Simulation summary

When tetragonal AlCuS₄Zn₂ in No. 82 is calculated with r2SCAN meta-GGA, the heat of formation is -0.98 eV per atom.
We ran r2SCAN+rVV10 on orthorhombic Bi₂La in No. 64 and found that its heat of formation is -0.88 eV per atom.
We ran r2SCAN+rVV10 on rhombohedral Bi₄CdGa₄S in No. 160 and found that its heat of formation is -0.14 eV per atom.
We ran r2SCAN meta-GGA on hexagonal K₂MoN₁₂Nb₂Si₆ in No. 189 and found that its heat of formation is -1.10 eV per atom.
We ran r2SCAN+rVV10 on rhombohedral ordered Mg₀.₆₂₅Zn₀.₃₇₅Se₂ in No. 148 and found that its heat of formation is -0.79 eV per atom.
When rhombohedral O₆Pd₃Te in No. 148 is calculated with r2SCAN meta-GGA, the heat of formation is -0.61 eV per atom.
We ran r2SCAN meta-GGA on cubic LiMg₂₃Sr₆ in No. 225 and found that its heat of formation is -0.06 eV per atom.
We ran r2SCAN meta-GGA on orthorhombic VZn₅ in No. 65 and found that its heat of formation is -0.05 eV per atom.
When cubic As₄Ba₄Hf in No. 218 is calculated with r2SCAN meta-GGA, the heat of formation is -1.38 eV per atom.
We ran r2SCAN meta-GGA on tetragonal AlCr₂Ga₂La₃O₁₂ in No. 122 and found that its heat of formation is -2.99 eV per atom.
When ReP3 in Pnma is calculated with r2SCAN meta-GGA, the heat of formation is -0.41 eV per atom.
We ran r2SCAN meta-GGA on cubic Be₄Ni₅Si₄ in No. 215 and found that its heat of formation is -0.34 eV per atom.
We ran r2SCAN+U on monoclinic Co₂Ga₂MnO₈ in No. 12 and found that its heat of formation is -1.69 eV per atom.
When orthorhombic AgO₆TaTe in No. 74 is calculated with r2SCAN meta-GGA, the heat of formation is -1.67 eV per atom.
When monoclinic Ag₂Bi₄O₁₀W in No. 7 is calculated with optB86b-vdW, the heat of formation is -1.39 eV per atom.
When NaSrMg in P3m1 is calculated with r2SCAN meta-GGA, the heat of formation is -0.02 eV per atom.